Within HSE06 hybrid DFT, TaAu6Al (P4/mmm) (on the lattice of TaPt6Al) is found to have an electronic density of states near the Fermi level (within about 0.2 eV) of 0.356 states/eV per atom.
monoclinic Ta₅Cr (C2/m, monoclinic) was studied in r2SCAN meta-GGA, where its electronic density of states near the Fermi level (within about 0.2 eV) equals 1.139 states/eV per atom.
Within r2SCAN meta-GGA, tetragonal Sr₂CoAuP (P4/mmm, tetragonal) is found to have an electronic density of states near the Fermi level (within about 0.2 eV) of 0.468 states/eV per atom.
tetragonal MoAgNi₂ (I4̄m2, tetragonal) was studied in DFT (PBEsol), where its electronic density of states near the Fermi level (within about 0.2 eV) equals 1.012 states/eV per atom, its mean magnitude of the group velocity on the Fermi surface equals 2.319 10⁵ m/s, its G_VRH equals 62.81 GPa, its Hill-averaged Young's modulus equals 172.0 GPa, its stiffness matrix element C11 equals 266.2 GPa and its stiffness matrix element C12 equals 224.7 GPa.